At the rSCAN level, CsKPH (#156) (remark: doubtful: it includes the strain energy of another functional's geometry) shows an energy of formation of -0.4 eV/atom.
According to r2SCAN, BeZnCdTe3 (Cc) has an energy of formation of -0.5 eV/atom.
According to PBEsol, CdCuSi (#216) has an energy of formation of 0.2 eV/atom.
At the LAK level, MnBeGeSiAs$_4$ (#82) (remark: doubtful: it includes the strain energy of another functional's geometry) shows an energy of formation of -0.2 eV/atom.
According to RPA@r²SCAN, rock-salt AlAs (Fm-3m) has an energy of formation of -0.3 eV/atom. As measured, AlAs (F-43m) has a formation enthalpy of -27.8 kcal/mol (298 K).
According to AM05, zirconium tin carbide MAX phase (remark: doubtful: it includes the strain energy of another functional's geometry) has an energy of formation of -0.9 eV/atom.
At the r2SCAN level, RbHgGaF$_6$ (#149) shows an energy of formation of -2.5 eV/atom.
At the r2SCAN level, Hf$_2$CoP (#38) shows an energy of formation of -0.9 eV/atom.
According to vdW-DF3-opt2, ZrTeS$_4$ (#10) (remark: doubtful: it includes the strain energy of another functional's geometry) has an energy of formation of -0.9 eV/atom.
At the r2SCAN level, Mo$_2$CuAl$_9$ (#149) shows an energy of formation of -0.2 eV/atom.
According to HSE06, Hf$_2$AlSiGe (#44) has an energy of formation of -0.6 eV/atom.
At the SCAN level, Ca$_2$PdCuP$_2$ (#187) shows an energy of formation of -1.1 eV/atom.
According to PET-MAD-S 1.6 (machine-learned potential), Ca$_3$YAu$_4$Li$_4$ (#8) has an energy of formation of -0.6 eV/atom.
According to LDA, MoPt3 (I4/mmm) has an energy of formation of -0.3 eV/atom.
At the optB88-vdW level, Rb$_2$NbSeCl$_5$ (#107) shows an energy of formation of -1.9 eV/atom.
At the r2SCAN level, Sn$_6$O (#162) shows an energy of formation of 0.0 eV/atom.